First-principles data

With G₀W₀@r2SCAN, with spin-orbit coupling where it matters, averaged at 300 K, over all directions, we obtain for Ra4Zr3TiO12 (space group P4/mmm) an average hole effective mass (G0W0) of 2.48 m0.
With G₀W₀@r2SCAN, with spin-orbit coupling where it matters, averaged at 300 K, over all directions, we obtain for LiSrSb (space group No. 62) an average hole effective mass (G0W0) of 0.335 m0.
Calculations on AgMg₂InTe₄ (space group No. 121) with G₀W₀@r2SCAN, with spin-orbit coupling where it matters, averaged at 300 K, over all directions yield an average hole effective mass (G0W0) of 0.671 m0.
With G₀W₀@r2SCAN, with spin-orbit coupling where it matters, averaged at 300 K, over all directions, we obtain for Ag₂O₃ (space group No. 43) (start: r²SCAN, carriers: holes) an average hole effective mass (G0W0) of 4.20 m0.
With G₀W₀@r2SCAN, with spin-orbit coupling where it matters, averaged at 300 K, over all directions, we obtain for Cd₂Sn₃O₈ (space group No. 212) an average hole effective mass (G0W0) of 7.04 m0.
With G₀W₀@r2SCAN, with spin-orbit coupling where it matters, averaged at 300 K, over all directions, we obtain for Mg₂Cd₂Te₃Se (space group No. 5) an average hole effective mass (G0W0) of 0.706 m0.
With G₀W₀@r2SCAN, with spin-orbit coupling where it matters, averaged at 300 K, over all directions, we obtain for Ge₄Se₃S (space group No. 31) an average hole effective mass (G0W0) of 0.393 m0.
Calculations on CdZnTe₂ (space group No. 160) with G₀W₀@r2SCAN, with spin-orbit coupling where it matters, averaged at 300 K, over all directions yield an average hole effective mass (G0W0) of 0.434 m0.
With G₀W₀@r2SCAN, with spin-orbit coupling where it matters, averaged at 300 K, over all directions, we obtain for LiBS₂ (space group No. 122) (start: r²SCAN, carriers: holes) an average hole effective mass (G0W0) of 0.52 m0.
With G₀W₀@r2SCAN, with spin-orbit coupling where it matters, averaged at 300 K, over all directions, we obtain for Y3AlO6 (space group R-3) an average hole effective mass (G0W0) of 2.19 m0.
Calculations on AcAlO₃ (space group No. 221) with G₀W₀@r2SCAN, with spin-orbit coupling where it matters, averaged at 300 K, over all directions yield an average hole effective mass (G0W0) of 1.52 m0.